Simulation summary

Crystal	Symmetry	System	Method	Remark	Result
Mn2RhGa	F-43m	neutral gallium antisite on the manganese site (GaMn) (next to 4 Mn and 4 Rh), 32-atom cell, μi = μi(pure element)	N12	not the ground state; doubtful: it includes the strain energy of another functional's geometry	E_form -1.39 eV
ZrTeSe4	P2/m	-	rev-vdW-DF2	-	mean atomic volume 26.8 Å3/atom
MgCd7O8	P3m1	cadmium-site gold (AuCd) (site 2 of 3), sublattice concentration 1/21	HSE06	-	calculated largest gap near EF 1.165 eV; calculated energy separation between the highest filled and lowest empty states 1.165 eV; total magnetic moment per cell 1 μB; largest atomic spin magnetic moment 0.356 μB
CrAl4	I4/m	(100) surface, 9.7 Å thick film	PBEsol	-	total magnetic moment per atom 0.26 μB per atom
ScTe	P6_3/mmc	tellurium-site sulfur (STe) (site 2 of 2), 6.25% S doping	HSE06	doubtful: the average over energy may be far from the value at the Fermi level itself, and can even change the other way	density of states within about 0.4 eV of the Fermi energy 0.468 states/eV per atom
WPt2	Immm	tungsten-site magnesium (MgW), sublattice concentration 1/9	HSE06	-	energy of substitution -0.68 eV
RhSn2	I4/mcm	Ag substituting for Rh, 1 in 8	rev-vdW-DF2	-	density of states within about 0.4 eV of the Fermi energy 0.400 states/eV per atom
B1 SrO	-	strontium-site bismuth (BiSr), sublattice concentration 1/16	LDA	doubtful	total magnetic moment per cell 0.000 μB; largest atomic spin magnetic moment 0.000 μB
Ir2Si	Pnma	(100) surface, 10.5 Å film	r²SCAN+SOC	-	density of states within about 0.2 eV of the Fermi energy 0.635 states/eV per atom
UCu2Ge2	I4/mmm	Y substituting for U, 1 in 5	PBEsol	-	energy of substitution -1.93 eV
NpCuPO	P4/nmm	Y substituting for Np, 1 in 8	PBEsol	-	length of lattice vector a 3.724 Å; c lattice constant 8.044 Å; average distance from the impurity site to the 4 nearest atoms 2.295 Å; relative variation of the volume per atom 0.123 %
Sc2Hf2Ir3	R-3m	iridium-site silver (AgIr) (11-fold site), sublattice concentration 1/21	TM	-	density of states within about 0.4 eV of the Fermi energy 0.405 states/eV per atom
Ti	C2/m	-	r2SCAN	-	length of lattice vector a 5.071 Å; b-axis length 2.926 Å; c lattice constant 7.218 Å
TeSe2	C2/m	sheet, 1 layer	G0W0+BSE	-	EB of the lowest-lying direct exciton 0.617 eV; EX (lowest bright state) 2.383 eV
AuIn	P2_1/m	-	SCAN+rVV10	-	density of states within about 0.4 eV of the Fermi energy 0.283 states/eV per atom
AuCu2GaTe4	I-42m	neutral gold interstitial (Au_{i}), 32-atom cell, μi = μi(pure element)	PBEsol	-	E_form 0.30 eV